Within DFT-LDA, In3GaAs4 (P-4m2) is found to have a lowest zone-center optical phonon frequency (negative if imaginary) of 45.54 cm-1.

PdAuAgSn (I-4m2) was studied in PET-OMat-S (machine-learned potential) (remark: doubtful: it relaxed to a cell whose proportions differ from the given one's by over 8%), where its lowest zone-center optical phonon frequency (negative if imaginary) equals 83.31 cm-1.

trigonal B$_{4}$N$_{2}$PAs (P3m1) was studied in r²SCAN, where its lowest zone-center optical phonon frequency (negative if imaginary) equals 155.4 cm-1.

Within SevenNet-0+D3(BJ) (machine-learned potential), SiSSe (C2/m) (-1.5% biaxial strain in the (001) plane) is found to have a lowest zone-center optical phonon frequency (negative if imaginary) of 64.24 cm-1.

Within SevenNet-l3i5 (machine-learned potential), rhombohedral Cd$_{4}$HgSeTe$_{4}$ (R3m) (under biaxial strain of -0.75% in the (0001) plane) is found to have a lowest zone-center optical phonon frequency (negative if imaginary) of 17.99 cm-1.

cubic Mo$_{3}$As (Pm$\bar{3}$n) (using the Nb$_{3}$As cell parameters) was studied in r²SCAN, where its lowest zone-center optical phonon frequency (negative if imaginary) equals 50.75 cm-1, its e-ph coupling constant equals 1.373 and its electron mean free path λ (300 K) equals 1.872 nm.

Within GGA-PBEsol, MgCdSn2As4 (I-4) is found to have a lowest zone-center optical phonon frequency (negative if imaginary) of 47.02 cm-1, a direction-averaged lattice contribution to the thermal conductivity at 300 K of 6.112 W/mK, a κ$_{L}$ (⊥ c, 300 K) of 6.158 W/mK, a c-axis phonon thermal conductivity κ$_{ph}$ at T = 300 K of 6.021 W/mK and a mean phonon thermal conductivity κ$_{ph}$ at 300 K, excluding phonon-isotope scattering of 6.183 W/mK.

monoclinic PtZr$_{2}$HfS$_{8}$ (C2/m) was studied in r²SCAN, where its lowest zone-center optical phonon frequency (negative if imaginary) equals -83.82 cm-1.

cubic ZrScSi$_{4}$ (F$\bar{4}$3m) was studied in GGA-PBEsol, where its lowest zone-center optical phonon frequency (negative if imaginary) equals 128.0 cm-1.

Within HISS, rhombohedral Fe$_{2}$LaSi (R$\bar{3}$m) (remark: doubtful) is found to have a lowest zone-center optical phonon frequency (negative if imaginary) of 68.43 cm-1.

Au2AgZn (P4/mmm) (at 12 GPa) was studied in AM05, where its lowest zone-center optical phonon frequency (negative if imaginary) equals 76.66 cm-1.

Zn2STe (P3m1) was studied in HSE, where its lowest zone-center optical phonon frequency (negative if imaginary) equals 30.22 cm-1.

Within MEAM (force field), tetragonal Ni$_{5}$Co (P4/mmm) (under uniaxial strain of -1.6% in the [110] direction) is found to have a lowest zone-center optical phonon frequency (negative if imaginary) of 104.8 cm-1.

chalcopyrite silver selenogallate (under uniaxial strain of +1.6% in the [110] direction) was studied in GGA-PBEsol, where its lowest zone-center optical phonon frequency (negative if imaginary) equals 24.20 cm-1.

orthorhombic MgCaSrPAs (Cmc2$_{1}$) (at 1 gigapascals) was studied in r²SCAN, where its lowest zone-center optical phonon frequency (negative if imaginary) equals 83.53 cm-1.

Within optB88-vdW, tetragonal SnPb$_{3}$SeTe$_{3}$ (P4/mmm) (under biaxial strain of +1% in the (001) plane) is found to have a lowest zone-center optical phonon frequency (negative if imaginary) of -60.80 cm-1.

Within HSEsol, tetragonal Al$_{2}$RuNi (I$\bar{4}$m2) is found to have a lowest zone-center optical phonon frequency (negative if imaginary) of 117.1 cm-1.

BeNa₂I₃Br (#8) (with the lattice vectors of BeAg₂I₃Br) was studied in GGA-PBEsol, where its lowest zone-center optical phonon frequency (negative if imaginary) equals -27.88 cm-1, its average ε$_{∞}$ equals 3.383 and its long-wavelength index of refraction (isotropic average) equals 1.839.

Within GGA-PBEsol, monoclinic Ag$_{4}$PtCu (C2/m) is found to have a lowest zone-center optical phonon frequency (negative if imaginary) of 66.10 cm-1.

cubic PtNbTa$_{2}$ (Fm$\bar{3}$m) was studied in rev-vdW-DF2, where its lowest zone-center optical phonon frequency (negative if imaginary) equals 118.9 cm-1.

Within r²SCAN, Pd2Si (P-62m) is found to have a lowest zone-center optical phonon frequency (negative if imaginary) of 36.37 cm-1.

Within r²SCAN, rhombohedral Ga$_{5}$InSb$_{6}$ (R3) (under biaxial strain of -1% in the (0001) plane) is found to have a lowest zone-center optical phonon frequency (negative if imaginary) of 39.24 cm-1.

Al2GeS (I-42d) (-0.5% biaxial strain in the (110) plane) was studied in PBE0+SOC, where its lowest zone-center optical phonon frequency (negative if imaginary) equals 100.6 cm-1.

Cu3PS4 (Pmn21) was studied in r²SCAN, where its lowest zone-center optical phonon frequency (negative if imaginary) equals 67.97 cm-1, its average ε$_{∞}$ equals 8.653 and its long-wavelength index of refraction (isotropic average) equals 2.942.

NiAs-type RhBi (P63/mmc) was studied in HSE, where its lowest zone-center optical phonon frequency (negative if imaginary) equals 104.9 cm-1.

Within GGA-PBEsol, tetragonal Mn$_{2}$SrAs$_{2}$ (I4/mmm) (at 0.5 gigapascals) is found to have a lowest zone-center optical phonon frequency (negative if imaginary) of 98.30 cm-1.

orthorhombic V$_{3}$C (Cmcm) was studied in GGA-PBEsol, where its lowest zone-center optical phonon frequency (negative if imaginary) equals 201.1 cm-1, its e-ph coupling constant equals 0.331 and its electron mean free path λ (300 K) equals 6.035 nm.

cubic InCu$_{4}$Lu (F$\bar{4}$3m) (under biaxial strain of +1.2% in the (001) plane) was studied in HSE, where its lowest zone-center optical phonon frequency (negative if imaginary) equals 103.7 cm-1.

tetragonal AlInTiSc (I4/mmm) (using the ZrScInAl cell parameters) was studied in HSE, where its lowest zone-center optical phonon frequency (negative if imaginary) equals 101.7 cm-1.

Ti2Mo (I4/mmm) was studied in GGA-PBEsol, where its lowest zone-center optical phonon frequency (negative if imaginary) equals 143.5 cm-1.

rhombohedral SnPb$_{4}$Se$_{2}$Te$_{3}$ (R3m) (under biaxial strain of -1.5% in the (0001) plane) was studied in MACE-MPA-0 (machine-learned potential), where its lowest zone-center optical phonon frequency (negative if imaginary) equals 28.99 cm-1.

monoclinic CuRuNbMo (P2/m) was studied in HSE, where its lowest zone-center optical phonon frequency (negative if imaginary) equals 83.92 cm-1.